Simulation summary

compound & symmetry & case & functional & remark & E$_{surf}$ [J/m^2] \\
\hline
CsCaBr$_3$ (cesium calcium bromide) & No. 63 & (100) surface, 4.3 Å film & r2SCAN & - & 0.23 \\
Zr$_3$Nb$_2$N$_5$ (100) surface & No. 12 & 13.8 Å film & BEEF-vdW & doubtful: it includes the strain energy of another functional's geometry & 2.46 \\